Computed values

AsSbSeTe2 (R3m) was studied in vdW-DF-C09, where its formation enthalpy equals -0.14 eV/atom.